Computed values

Calculations on Sn on P's site in zinc-blende GaP (F-43m) (in its lowest form at each charge) with HSE06 hybrid DFT (remark: not checked against measurements) yield a one third of the trace of the isotropic elastic dipole tensor, Tr(P)/3, in the -1 charge state with the Fermi energy at the valence-band edge (positive if the defect expands the lattice) of 8.5 eV.